With DFT-PBEsol, we obtain for Ba₂FeNbO₆ (barium ferroniobate) (Amm2, No. 38) an electronic density of states near the Fermi level (within about 0.2 eV) of 0.232 states/eV per atom, a near-E_F spin polarization of -55.22 % and a highest spin moment of any atom of 3.516 Bohr magnetons.

Calculations on SnCSi₆ (R3m, No. 160) with DFT (LDA) yield an electronic density of states near the Fermi level (within about 0.2 eV) of 0.102 states/eV per atom.